PBE predicts that cubic Laves phase TiBe2 (at 9 GPa) has a density of states within about 0.2 eV of the Fermi level of 0.458 states/eV per atom, a spin polarisation near the Fermi level of 11.68 % and a largest spin moment on one atom of 0.801 μB.

WC predicts that intermetallic LaVZn2 in P4/mmm, tetragonal (on the lattice of LaMnZn2) has a net moment of 0.38 μB per atom.

PBE gives Ba2ZrSnO6 (barium zirconium tin oxide) in P4/mmm, tetragonal (+2.4% biaxial strain in the (001) plane) a strain normal to the (001) plane of -1.272 %.

PBE predicts that Co2NiCu in I4/mmm has a calculated band gap of 0.00 eV.